Simulation summary

We ran PBE+D3(BJ) on monoclinic SnSSe (space group Cm, No. 8) and found that its average interlayer spacing is 5.928 Å.